Computed values

crystal, space group, case, measured, functional, remark, result
zinc-blende ZnSe, #216, "Fe_Zn center, in its lowest form at each charge", "ZnSe (F-43m): defect level above the valence band = 1.1 eV (for Fe, donor (0/+), substitutional on cation site)", hybrid DFT (HSE06), not checked against measurements, (+1/0) charge transition level above the VBM 0.31 eV; rate of change with pressure of ET − EV for the (+1/0) level -11 meV/GPa; pressure coefficient of the depth of the (+1/0) charge transition level below the conduction band edge 83 meV/GPa
gaseous CoHCl2, -, name: dichlorohydridocobalt, -, G0W0@ωB97X-D3(BJ)//ωB97X-D3(BJ), not checked against measurements, "binding energy of occupied level 13, counted from the highest, with levels of like energy grouped 14.5 eV; binding energy of occupied level 14, counted from the highest, with levels of like energy grouped 14.8 eV; binding energy of occupied level 15, counted from the highest, with levels of like energy grouped 14.8 eV; binding energy of occupied level 16, counted from the highest, with levels of like energy grouped 14.8 eV; binding energy of occupied level 17, counted from the highest, with levels of like energy grouped 15.2 eV; binding energy of occupied level 18, counted from the highest, with levels of like energy grouped 24.8 eV"
hexagonal GaN, -, "nearest-neighbor Gaᵢ–Ca_Ga pair, charge 0, atom: N with 3 Ga at 1.89 Å and 1 Ca at 2.21 Å, 2.2 Å from the defect", -, HSE06 ΔSCF on r2SCAN geometries, such values missed their lab check, ΔBE(N 1s) vs. defect-free bulk -0.94 eV
4H-SiC, #186, "nearest-neighbor Fᵢ–Be_Si pair, 4H polytype, charge -1, C1 symmetry, local vibrational mode: the highest of 5, mainly a stretch of C-F", -, DFT (r2SCAN), may lie within the host's longitudinal optical band, "Δν_harm (¹²C→¹³C, one C at 1.45 Å from defect F) -8.4 cm⁻¹"
H:Si₀.₅Ge₀.₅(100)-2×1 with both atoms of every dimer singly H-terminated, -, "band of the Ge-H stretch of GeH bonded to Ge and two Si (one mode per cell) at the reacting site before the step Si-H* + Hf(NEtMe)4 → Si-Hf(NEtMe)3* + HNEtMe, 1.2 nm² cell", -, rev-vdW-DF2, one random arrangement of the alloy, ⟨d⟩ of the stretching bonds 1.554 angstrom
the reaction BF3* → BF2* + F* on Ir(100), -, -, -, harmonic transition-state theory on r2SCAN+rVV10//rev-vdW-DF2, the same calculation in rev-vdW-DF2 missed its lab check on barriers, "log₁₀ of the forward rate constant kf (s⁻¹) at 200 °C 5.5; log₁₀ of the forward rate constant kf (s⁻¹) at 300 °C 6.5; log₁₀ of the forward rate constant kf (s⁻¹) at 400 °C 7.3; log10 of the reverse rate coefficient in s⁻¹ per surface site at 300 °C, for unit coverages of the reacting species 9.8; log10 of the reactive sticking probability at 300 °C -5.5"
"second transition state in the aqueous cleavage of the Si-C bond of SiF3-CH=CH2 (a cluster model of a low-k film, as made or after a plasma) by HF", -, "3 further explicit waters, etchant at 1 mol/L, associative path; at this point: Si-C breaks and 2 H transfers", -, B3LYP-D4/C-PCM, -, length of the Si–C bond to the leaving group 1.968 angstrom; magnitude of the imaginary wavenumber 553 cm⁻¹
Pt2Al3, P-3m1, "free-standing 1.04 nm thick (0001) film, 10 atomic layers, both faces Al-terminated and cut 0.97 Å above the next Pt layer", -, RPBE on rescaled r2SCAN geometries, this method missed its lab check on elements' work functions, workfunction ϕ 4.13 eV